formula & system & functional & remark & surface stress f along the 5.70 Å cell axis (f > 0 for tension) [N/m] & tension-positive surface stress at right angles to the cell's 5.70 Å side [N/m] & magnitude of the shear component of the surface stress along the 5.70 Å axis [N/m] \\
\hline
substrate-free film of 10 cation planes cut parallel to (110) from a halite-type AlN crystal (Fm-3m) & double-sided adsorption, 2 HF per side per (2×2) cell of 46 Å² & r2SCAN+rVV10 & not checked against measurements & -4.52 & -0.27 & 0.00 \\